gaseous ZrF4(PMe3)⁻, doublet, anion of: tetrafluoro(trimethylphosphine)zirconium by ωB97X-D3(BJ) (remark: the ion is at best metastable) → largest F-Zr-P angle 166 degrees